Computed values

Zr9Li17N17 (space group P3m1); r²SCAN, with the LDA for the positron; positron lifetime in the perfect crystal: 183 ps
palladium cobaltate (CoPdO2) (space group P6_3/mmc); two-component LDA; positron lifetime in the perfect crystal: 119 ps
GaNi6O8 (space group Fm-3m); r²SCAN, with the LDA for the positron; positron lifetime in the perfect crystal: 162 ps
scandium(III) selenide (Sc2Se3) (space group R-3c); r²SCAN, with the LDA for the positron; positron lifetime in the perfect crystal: 236 ps
calcite-type vanadium borate (space group R-3c), vacancy: V; r²SCAN, with the LDA for the positron; positron lifetime in the perfect crystal: 136 ps; share of the positron within 2 Å of the missing V: 79 %
NdCu3Ni4O12 (space group Im-3); two-component LDA; positron lifetime in the perfect crystal: 116 ps
Ni8O7 (space group P-3m1); r²SCAN, with the LDA for the positron; positron lifetime in the perfect crystal: 113 ps
RuCoCaSi2 (space group I-4m2), vacancy: Co; r²SCAN, with the LDA for the positron; positron lifetime in the perfect crystal: 153 ps; share of the positron within 2 Å of the missing Co: 61 %
Zr18CsSe4S12 (space group Cmmm); r²SCAN, with the LDA for the positron; positron lifetime in the perfect crystal: 304 ps
Al7Ga2Fe35Si26 (space group R-3); r²SCAN, with the LDA for the positron; positron lifetime in the perfect crystal: 92 ps
platinum cobaltate delafossite; two-component LDA; positron lifetime in the perfect crystal: 112 ps
Y3LaGe3 (space group R3c); r²SCAN, with the LDA for the positron; positron lifetime in the perfect crystal: 193 ps